DFT results

Task: estimate the DFT (LDA) result for the neutral Cl vacancy in K2SCl6 in Fm-3m, cubic (36-atom simulation cell).
Answer: net μ_spin per cell 1 μB and maximum site-projected spin moment 0.505 μB

Task: estimate the DFT-PBEsol result for the Ga3PSb2 (11-20) surface in P3m1, trigonal (film 6.3 angstroms in thickness).
Answer: conduction band minimum below the vacuum level 4.76 eV

Task: estimate the DFT (r2SCAN) result for Pb7S3Se3Te in Cm, monoclinic.
Answer: lattice parameter a 7.519 angstrom, unit-cell edge length b 4.343 angstrom and cell parameter along the c axis 24.94 angstrom

Q: What does AM05 give for YBi5Sc2O12 (yttrium bismuth scandium oxide) in P1, triclinic (remark: doubtful: it includes the strain energy of another functional's geometry)?
A: The heat of formation is -2.03 eV/atom.

Q: What does DFT (r2SCAN) give for the (010) surface of TiRu3Al2 in Cmmm (19.0 Å film)?
A: The mean nearest-neighbor separation is 2.582 angstrom, the separation of the film's two opposite outermost atomic planes is 16.90 angstrom and the shortest interatomic distance is 2.563 angstrom.

Task: estimate the DFT-PBEsol result for the (110) facet of Cs2KIrF6 (cesium potassium iridium fluoride) in Fm-3m, cubic (film 9.6 angstroms in thickness).
Answer: calculated direct band gap 1.952 eV

Q: What does r2SCAN+D3(BJ) give for a freestanding sheet of CaOBr in C2/m, monoclinic (3-layer)?
A: The calculated bandgap energy is 3.39 eV.

Task: estimate the HSEsol result for GdTi7C8 in P4/mmm (far pair).
Answer: DOS near EF (about ±0.4 eV) 0.158 states/eV per atom, spin polarization P close to the Fermi level -1.22 %, net μ_spin per cell 14 μB and maximum site-projected spin moment 6.864 μB